gaseous AlH2(iPr-amd), 10 Pa in 100 Pa of N2, iPr-amd: N,N'-diisopropylacetamidinate by unimolecular rate theory on ωB97M-V//PBE0-D3(BJ) (remark: this method missed its lab check on main-group rates) => log10(k_max / s⁻¹) for total one-step unimolecular decomposition at 100 °C, with k_max an upper bound -18.8, log10(k_max / s⁻¹) for total one-step unimolecular decomposition at 200 °C, with k_max an upper bound -12.1, log10(k_max / s⁻¹) for total one-step unimolecular decomposition at 300 °C, with k_max an upper bound -7.8, log10(k_max / s⁻¹) for total one-step unimolecular decomposition at 400 °C, with k_max an upper bound -4.6, T at which k_uni,max = 0.01 s⁻¹ (upper bound, all one-step unimolecular decomposition channels) 500 °C
gaseous SiI3OC(CH3)(CHC(CH3)(O)), 10 Pa in 100 Pa of N2 by unimolecular rate theory on r2SCAN-D4//PBE0-D3(BJ) (remark: the same calculation in ωB97M-V missed its lab check on main-group rates; faster routes may be missing) => log10(k_max / s⁻¹) for total one-step unimolecular decomposition at 100 °C, with k_max an upper bound -1.4, log10(k_max / s⁻¹) for total one-step unimolecular decomposition at 200 °C, with k_max an upper bound 2.4, log10(k_max / s⁻¹) for total one-step unimolecular decomposition at 300 °C, with k_max an upper bound 4.8, log10(k_max / s⁻¹) for total one-step unimolecular decomposition at 400 °C, with k_max an upper bound 6.2, T at which k_uni,max = 0.01 s⁻¹ (upper bound, all one-step unimolecular decomposition channels) 90 °C
gaseous RuO4, 10 Pa in N2 carrier gas at 100 Pa by unimolecular rate theory on PBE0-D3(BJ) (remark: the same calculation in ωB97M-V missed its lab check on main-group rates; faster routes may be missing; the fastest channel needs a change of spin, so may be far slower) => log10(k_max / s⁻¹) for total one-step unimolecular decomposition at 100 °C, with k_max an upper bound -35.8, log10(k_max / s⁻¹) for total one-step unimolecular decomposition at 200 °C, with k_max an upper bound -25.2, log10(k_max / s⁻¹) for total one-step unimolecular decomposition at 300 °C, with k_max an upper bound -18.4, log10(k_max / s⁻¹) for total one-step unimolecular decomposition at 400 °C, with k_max an upper bound -13.7
gaseous cyclo[CH(CH2CH3)CH2CH2CH2CH2], 10 Pa in N2 carrier gas at 100 Pa by unimolecular rate theory on ωB97M(2)//PBE0-D3(BJ) (remark: the same calculation in ωB97M-V missed its lab check on main-group rates; faster routes may be missing) => log10(k_max / s⁻¹) for total one-step unimolecular decomposition at 100 °C, with k_max an upper bound -30.4, log10(k_max / s⁻¹) for total one-step unimolecular decomposition at 200 °C, with k_max an upper bound -19.6, log10(k_max / s⁻¹) for total one-step unimolecular decomposition at 300 °C, with k_max an upper bound -12.7, log10(k_max / s⁻¹) for total one-step unimolecular decomposition at 400 °C, with k_max an upper bound -7.7, T at which k_uni,max = 0.01 s⁻¹ (upper bound, all one-step unimolecular decomposition channels) 570 °C